Simulation summary

We ran HSE06 on AgAlAu (space group Fmm2) (remark: doubtful: it includes the strain energy of another functional's geometry) and found that its mixing energy relative to Au2Al and Ag2Al in the I4/mmm structure is -22.38 meV/atom.